CaAgSb (Pnma), (010) surface, 4.6 Å film; DFT (LDA); E_vac − E_VBM 4.22 eV
Ca2MgCu4Si3 (P-4m2), Bi substitutional on Si (BiSi) (4-fold site), 1 out of 12; DFT-PBEsol; substitution energy E_sub 0.22 eV
Ag2PdCoF6 (P-1), (110) surface, 6.4 Å film; DFT-PBEsol; E_surf 0.60 J/m2
LaScAgGa (F-43m); DFT-PBEsol; mean atomic volume 22.9 Å³/atom
Co3PtPd2 (P3m1), Zn substitutional on Pd (ZnPd) (site 1 of 2), 25% Zn doping; DFT (r2SCAN); cell parameter a 2.665 angstrom; lattice constant c 12.71 angstrom; avg. dopant–NN distance (12 neighbors) 2.646 angstrom; relative change in mean atomic volume -1.174 %
1T-TaS2; vdW-DF3-opt1; density of states within about 0.4 eV of the Fermi energy 0.447 states/eV per atom
SrAuF4 (I4/mcm), neutral native Au interstitial (Au_i), 24-atom simulation cell, with respect to the elemental phases; optB88-vdW (remark: doubtful: it includes the strain energy of another functional's geometry); energy of formation 1.86 eV
Ti3Zn3N (Fd-3m); WC (remark: doubtful: it includes the strain energy of another functional's geometry); E_form -0.90 eV/atom
C15 TaV2; MS-PBEl; density of states within about 0.4 eV of the Fermi energy 1.325 states/eV per atom
Cu3Au5In (Imm2); r²SCAN+rVV10+SOC; mean atomic volume 15.7 Å³/atom
RbK2P(110) surface (Fm-3m), film thickness 11.2 Å; DFT (LDA); E_vac − E_CBM 2.46 eV
CaMg5La2 (I4/mmm); mTASK; density of states within about 0.2 eV of the Fermi energy 0.446 states/eV per atom
HfZrTi4N6 (Cm); DFT (r2SCAN); average bond length from Hf to its 6 closest atoms 2.192 angstrom; average bond length from Zr to its 6 closest atoms 2.214 angstrom
Pd3Au2In2Sn (R3m), Pt substituting for Pd (next to 4 Au, 4 In and 3 Pd), 16.7% Pt; DFT (r2SCAN); density of states within about 0.4 eV of the Fermi energy 0.345 states/eV per atom
V2WCr3(100) surface (Cmmm), film thickness 4.1 Å; hybrid DFT (HSE06); density of states within about 0.2 eV of the Fermi energy 0.827 states/eV per atom
Au2Bi3(0001) surface (P63/mmc), film thickness 20.0 Å; hybrid DFT (HSE06); density of states within about 0.2 eV of the Fermi energy 0.435 states/eV per atom
Co3Cu4 (R3); EAM (force field); mean atomic volume 11.5 Å³/atom
SrLaCu2Sb2(11-20) surface (P-3m1), film thickness 4.4 Å; r²SCAN+SOC; WF 3.17 eV
AuGaTe3(010) surface (P-1), film thickness 6.4 Å; DFT-PBEsol; E_vac − E_CBM 4.30 eV
Ti4InSbN2(11-20) surface (P-6m2), film thickness 7.9 Å; DFT-PBEsol; density of states within about 0.2 eV of the Fermi energy 0.659 states/eV per atom
In2Ga5AlP8 (P3m1), neutral P vacancy (site 3 of 8), 48-atom cell; DFT-PBEsol (remark: doubtful: the moment doesn't fit the electron count, so bands are partly filled on this k-mesh); total magnetization of the cell 0.875 μ_B; largest single-site spin moment (m_max) 0.099 μ_B
RbBa2TaO5(100) surface (Immm), film thickness 8.1 Å; hybrid DFT (HSE06); theoretical E_gap 3.45 eV
In8P7As (Amm2), neutral In vacancy (site 2 of 6), 32-atom cell; DFT-PBEsol; theoretical E_LUMO − E_HOMO 0.000 eV
Sn3Si3N8 (C2), Al substitutional on Si (AlSi) (site 2 of 2), 1 out of 6; r²SCAN+rVV10; total magnetization of the cell 1 μ_B; largest single-site spin moment (m_max) 0.126 μ_B
ZrS (P4/nmm), Br substituting for S, 1 in 16; hybrid DFT (HSE06); substitution energy E_sub 2.23 eV
HgTeCl (P-1), sheet, 1 layer; r²SCAN+D3(BJ)+SOC; E_form -0.37 eV/atom
ZrSc3Co8Al4 (Pm-3m); hybrid DFT (HSE06) (remark: doubtful); spin polarization ratio near the Fermi energy -28.87 %
YPt2Ge (Pnma); r²SCAN+SOC; density of states within about 0.4 eV of the Fermi energy 0.333 states/eV per atom
CsKPdH4 (I-4m2), Ba substitutional on Cs (BaCs), 1 out of 4; DFT (r2SCAN) (remark: doubtful); total magnetization of the cell 0.140 μ_B; largest single-site spin moment (m_max) 0.008 μ_B
CuInBrI3 (P1), Te substitutional on I (TeI) (site 3 of 3), 1 out of 15; PBEsol+D3(BJ); total magnetization of the cell 0.999 μ_B; largest single-site spin moment (m_max) 0.250 μ_B
TlSbSe2 (P1), S substituting for Se (site 1 of 8), 1 in 16; DFT-PBEsol; substitution energy E_sub -0.07 eV
melilite-type Ba2CuGe2O7, F substitutional on O (FO) (next to 2 Ge), 1 out of 28; DFT (r2SCAN); substitution energy E_sub 0.18 eV